Computed values

| crystal | space group | system | theory | surface energy [J/m^2] |
|---|---|---|---|---|
| orthorhombic Zn2HfO4 | Pbam, no. 55 | (010) face, 4.8 Å thin film | r²SCAN | 0.56 |
| trigonal PtPd2Te3Se3 | P3m1, no. 156 | (11-20) face, 5.9 Å thin film | r²SCAN | 0.69 |